Calculated properties

| Crystal | Symmetry | System | Functional | Remark | Result |
|---|---|---|---|---|---|
| beta-Si3N4 | No. 176 | Nb incorporated on the Si sublattice | DFT-HSE06 | this charge state isn't settled | distance from the Nb atom to its nearest neighbour, N (charge +1) 1.90 Å; displacement of the Nb atom from the lattice site (charge +1) 0.13 Å; distance from the Nb atom to its nearest neighbour, N (charge 0) 1.93 Å; displacement of the Nb atom from the lattice site (charge 0) 0.24 Å; distance from the Nb atom to its nearest neighbour, N (charge -1) 1.96 Å; displacement of the Nb atom from the lattice site (charge -1) 0.36 Å |
| h-BN | P63/mmc | Nb on B's site | DFT-HSE06 | - | distance from the Nb atom to its nearest neighbour, N (charge +2) 1.85 Å; displacement of the Nb atom from the lattice site (charge +2) 1.05 Å; distance from the Nb atom to its nearest neighbour, N (charge +1) 1.90 Å; displacement of the Nb atom from the lattice site (charge +1) 1.13 Å; distance from the Nb atom to its nearest neighbour, N (charge 0) 1.96 Å; displacement of the Nb atom from the lattice site (charge 0) 1.24 Å |
| Ga1 N1 | - | Nb incorporated on the Ga sublattice | DD-RSH-CAM | - | distance from the Nb atom to its nearest neighbour, N (charge +2) 1.93 Å; displacement of the Nb atom from the lattice site (charge +2) 0.04 Å; distance from the Nb atom to its nearest neighbour, N (charge +1) 1.96 Å; displacement of the Nb atom from the lattice site (charge +1) 0.10 Å; distance from the Nb atom to its nearest neighbour, N (charge 0) 2.03 Å; displacement of the Nb atom from the lattice site (charge 0) 0.16 Å |
| Nb on W's site beside N on S's site in free-standing monolayer 2H-WS2 | - | - | DFT-HSE06 | such sites, shapes and spins missed their lab check | distance from the Nb atom to its nearest neighbour, N (charge -1) 2.03 Å; Bader charge of the Nb atom (charge -1) 1.80 e; distance from the N atom to its nearest neighbour, W (charge -1) 1.99 Å; Bader charge of the N atom (charge -1) -1.27 e; net spin moment (charge -2) 0.0 μB; distance from the Nb atom to its nearest neighbour, N (charge -2) 2.05 Å |